Computed values

[DFT-PBE] Nb₂O₅ (space group No. 65): lattice constant a = 3.851 Å, lattice parameter b = 13.18 Å, c-axis length = 3.881 Å, volumetric mass density = 4.481 g/cm³, average nearest-neighbor distance ⟨d_NN⟩ = 1.943 Å [measured: Nb2O5 (phase not stated): density 4.47 g/cm³ (given as specific gravity)]
[DFT-PBEsol] PbZrBa₂O₆ (space group No. 87): lattice constant a = 5.943 Å, c-axis length = 8.500 Å, volumetric mass density = 7.401 g/cm³, average nearest-neighbor distance ⟨d_NN⟩ = 2.229 Å
[DFT-PBEsol] MgZn4O5 (space group R3m), at 10 GPa: lattice constant a = 3.163 Å, c-axis length = 38.56 Å, volumetric mass density = 5.456 g/cm³, average nearest-neighbor distance ⟨d_NN⟩ = 1.931 Å, d_min(Mg–first shell) = 1.921 Å, longest Mg–X distance (X = first-shell neighbor) = 1.930 Å
[DFT-r2SCAN] PtTiSiGe (space group No. 26): lattice constant a = 3.377 Å, lattice parameter b = 6.476 Å, c-axis length = 5.890 Å, volumetric mass density = 8.860 g/cm³, average nearest-neighbor distance ⟨d_NN⟩ = 2.501 Å, d_min(Pt–first shell) = 2.423 Å
[PBE+U] BaCr3O7 (space group Pmmn): lattice constant a = 5.395 Å, lattice parameter b = 10.69 Å, c-axis length = 5.792 Å
[DFT-PBEsol] NiLa₂SiTe₆ (space group No. 123), at 5 GPa: lattice constant a = 5.064 Å, c-axis length = 10.02 Å, volumetric mass density = 7.305 g/cm³, average nearest-neighbor distance ⟨d_NN⟩ = 2.687 Å, avg. NN distance at the Te site (2 neighbors) = 2.523 Å
[DFT-r2SCAN] TaNb₂VO₈ (space group No. 35), -1% biaxial strain in the (001) plane: lattice constant a = 6.634 Å, lattice parameter b = 6.695 Å, c-axis length = 6.185 Å, volumetric mass density = 6.597 g/cm³, average nearest-neighbor distance ⟨d_NN⟩ = 1.987 Å, d_min(V–first shell) = 2.007 Å
[DFT-PBE] CsK2ScV2O8 (space group P-3m1), -3% uniaxial strain along [11-20]: lattice constant a = 5.863 Å, c-axis length = 7.921 Å, volumetric mass density = 3.492 g/cm³, average nearest-neighbor distance ⟨d_NN⟩ = 1.999 Å, d_min(Cs–first shell) = 3.203 Å, longest Cs–X distance (X = first-shell neighbor) = 3.471 Å